| crystal | system | method | remark | result |
|---|---|---|---|---|
| the reaction BBB* → B2* + B* on Mo(110) | - | r2SCAN+rVV10//rev-vdW-DF2 | the same calculation in rev-vdW-DF2 missed its lab check; a much lower path may exist | activation energy from the adsorbed reactant 1.27 eV |
| the reaction CH3CH2CH2CH2* → CH3CH2CHCH2* + H* on Rh(211) | - | rev-vdW-DF2 | this method missed its lab check | activation energy from the adsorbed reactant 0.07 eV |
| HCN* ⟶ CH* + N* at the Si-terminated (011) facet of PtSi (lattice constants b < a < c) | - | r2SCAN+rVV10//rev-vdW-DF2 | the same calculation in rev-vdW-DF2 missed its lab check; the surface itself rearranges; a much lower path may exist | activation energy from the adsorbed reactant 2.11 eV; transition-state energy referenced to the vapour-phase reactant 0.72 eV |
| reaction Al(CH3)2(Cp)* → Al(CH3)2* + (Cp)* on Al/Ir-terminated IrAl(110) | - | optB88-vdW//rev-vdW-DF2 | the same calculation in rev-vdW-DF2 missed its lab check | activation energy from the adsorbed reactant 0.49 eV; transition-state energy referenced to the vapour-phase reactant -2.26 eV |
| reaction Ru(C6H6)(chd)* → Ru(chd)* + C6H6* on Ru(0001) precovered with 3.8 NH per nm² | 1.59 nm² cell, chd: 1,3-cyclohexadiene | optB88-vdW//rev-vdW-DF2 | the same calculation in rev-vdW-DF2 missed its lab check on clean surfaces' barriers; the path may rise further; only an estimate, as no saddle converged | activation energy from the adsorbed reactant 0.92 eV |
| dissociation of CNH2* into CNH* and H* on Si-terminated hexagonal MoSi2(10-11) | - | r2SCAN+rVV10//rev-vdW-DF2 | the same calculation in rev-vdW-DF2 missed its lab check; the barrier may be too low, as DFT didn't follow the whole path | activation energy from the adsorbed reactant 1.13 eV |
| *SiH2I → *SiHI + *H on NiSi2(111) (Si-terminated) | - | r2SCAN+rVV10//rev-vdW-DF2 | the same calculation in rev-vdW-DF2 missed its lab check | activation energy from the adsorbed reactant 0.76 eV |
| breakup of surface-bound TaNCl2 into surface-bound TaCl2 and N fragments on (10-11)-oriented, N-terminated epsilon-phase TaN | - | RPBE//rev-vdW-DF2 | the saddle has no imaginary mode on a rigid slab | activation energy from the adsorbed reactant 1.59 eV |
| dissociation of adsorbed SiFI2 into adsorbed SiI2 and an adsorbed F atom on Ni-terminated δ-Ni2Si(100) (axes b < a < c) | - | r2SCAN+rVV10//rev-vdW-DF2 | the same calculation in rev-vdW-DF2 missed its lab check | activation energy from the adsorbed reactant 1.78 eV |
| the reaction cyclo[C(CH)CCHCHCH]* → cyclo[C(CH)CCCHCH]* + H* on Si-terminated IrSi(011) (axes b < a < c) | - | r2SCAN+rVV10//rev-vdW-DF2 | the same calculation in rev-vdW-DF2 missed its lab check | activation energy from the adsorbed reactant 1.40 eV |
| elementary step Co(CO)2(NO)* → Co(CO)2* + NO* on CoAl(110) with mixed Al/Co termination | - | r2SCAN+rVV10//rev-vdW-DF2 | the same calculation in rev-vdW-DF2 missed its lab check; the energy of spin polarization is rev-vdW-DF2's; the slab's lower magnetic state isn't used | activation energy from the adsorbed reactant 0.82 eV |
| CH2CHCHCH2O(ads) → CH2CHCHCHO(ads) + H(ads) on the Ir(211) surface | - | optB88-vdW//rev-vdW-DF2 | the same calculation in rev-vdW-DF2 missed its lab check | activation energy from the adsorbed reactant 0.76 eV |